Calculated properties

- LaGa4Al (space group Cmcm), (110) surface, 12.9 Å film: r²SCAN+SOC (remark: doubtful: it includes the strain energy of another functional's geometry) surface energy 0.66 J/m²
- MgCo5Ga4 (space group P4/mmm), (101) surface, 11.2 Å film: PBEsol surface energy 2.35 J/m²
- vacancy-ordered double perovskite Cs2TeBr6 (space group Fm-3m), (111) surface, 12.6 Å film: SevenNet-0 (machine-learned potential) surface energy 0.03 J/m²
- orthorhombic K₃H₂F (space group Immm), (100) surface, film 3.9 angstroms in thickness: r2SCAN surface energy 0.26 J/m²
- tetragonal intermetallic RhPd₅ (space group P4/mmm), (110) surface, film 7.7 angstroms in thickness: SevenNet-0 (machine-learned potential) surface energy 1.26 J/m²
- rhombohedral intermetallic RuIr₄ (space group R3̄m), (101̄1) surface, film 7.0 angstroms in thickness: PET-OMAD-S (machine-learned potential) surface energy 3.10 J/m²
- monoclinic RbZnInAs₂ (rubidium zinc indium arsenide) (space group C2/m), (100) surface, film 20.2 angstroms in thickness: r²SCAN+D4+SOC (remark: doubtful: it includes the strain energy of another functional's geometry) surface energy 0.48 J/m²
- orthorhombic ordered Sr₀.₅Ca₁.₅Ge (space group Pmc2₁), (110) surface, film 8.5 angstroms in thickness: HSE06 surface energy 0.75 J/m²
- trigonal MgPbSnSe₃ (magnesium lead tin selenide) (space group P3m1), (112̄0) surface, film 6.2 angstroms in thickness: revTPSS (remark: doubtful: it includes the strain energy of another functional's geometry) surface energy 0.50 J/m²
- trigonal intermetallic TiNb₂Ru₃ (space group P3̄m1), (101̄0) surface, film 11.4 angstroms in thickness: HISS (remark: doubtful: it includes the strain energy of another functional's geometry) surface energy 2.63 J/m²
- orthorhombic TaRhGe (tantalum rhodium germanide) (space group Pnma), (010) surface, film 3.8 angstroms in thickness: PBEsol surface energy 2.21 J/m²
- tetragonal intermetallic CaSc₄Ni₅ (space group P4/mmm), (110) surface, film 4.5 angstroms in thickness: HSE06 (remark: doubtful: it includes the strain energy of another functional's geometry) surface energy 1.13 J/m²
- Sr5Si4 (space group C2/m), (010) surface, 9.6 Å film: MACE-MPA-0 (machine-learned potential) surface energy 0.73 J/m²
- tetragonal BaPd₂Sb₂ (barium palladium antimonide) (space group P4/nmm), (100) surface, film 9.4 angstroms in thickness: HSE06 (remark: doubtful: it includes the strain energy of another functional's geometry) surface energy 0.65 J/m²
- La2PtAs2 (space group P63/mmc), (10-10) surface, 3.8 Å film: r2SCAN surface energy 1.18 J/m²
- tetragonal intermetallic Fe₄Pt₄Ni (space group I4/mmm), (110) surface, film 11.4 angstroms in thickness: HISS (remark: doubtful: it includes the strain energy of another functional's geometry) surface energy 1.43 J/m²
- C40 TaGe2 (space group P6422), (0001) surface, 9.0 Å film: PET-OMat-S (machine-learned potential) (remark: doubtful) surface energy 1.50 J/m²
- hexagonal Sc₄InBiN₂ (scandium indium bismuth nitride) (space group P6̄m2), (112̄0) surface, film 8.2 angstroms in thickness: r2SCAN surface energy 1.24 J/m²
- Ir2AuSi2 (space group I4/mmm), (101) surface, 10.4 Å film: PBEsol surface energy 2.20 J/m²
- K2SCl6 (space group C2/m), (001) surface, 11.1 Å film: r2SCAN surface energy 0.10 J/m²
- orthorhombic Rb₂PdO₂ (rubidium palladium oxide) (space group Immm), (010) surface, film 6.1 angstroms in thickness: PBEsol surface energy 0.50 J/m²
- tetragonal intermetallic PdAuIn₄ (space group P4/mmm), (101) surface, film 3.7 angstroms in thickness: HSE06 (remark: doubtful: it includes the strain energy of another functional's geometry) surface energy 0.64 J/m²
- VPd2Au2 (space group I4/mmm), (110) surface, 3.9 Å film: PET-OMat-S (machine-learned potential) surface energy 1.50 J/m²
- ScIrGa (space group P-62m), (10-10) surface, 18.2 Å film: vdW-DF-C09 (remark: doubtful: it includes the strain energy of another functional's geometry) surface energy 2.03 J/m²